First-principles data

VTaSi2 (space group R-3m, #166) was studied in optB88-vdW (remark: doubtful: it includes the strain energy of another functional's geometry), where its formation energy per atom equals 0.01 eV atom⁻¹.
Al7CCl12 (space group R-3, #148) was studied in PBE, where its formation energy per atom equals -0.88 eV atom⁻¹.
Within revPBE, Pb2ZnS2Se (space group P3m1, #156) is found to have a formation energy per atom of -0.44 eV atom⁻¹.
Within PBE, cubic cesium zirconium iodide is found to have a formation energy per atom of -1.49 eV atom⁻¹.
GaAlNSb (space group Pmm2, #25) was studied in PBE, where its formation energy per atom equals -0.12 eV atom⁻¹.
Within PBE+U, Rb2FeCoF6 (space group Fm-3m) is found to have a formation energy per atom of -2.56 eV atom⁻¹.
GaAl2Sb2As (space group Cm, #8) was studied in PBE+D3(BJ) (remark: doubtful: it includes the strain energy of another functional's geometry), where its formation energy per atom equals -0.14 eV atom⁻¹.
Within r2SCAN, Cu2InGaO4 (space group P-3m1, #164) is found to have a formation energy per atom of -1.36 eV atom⁻¹.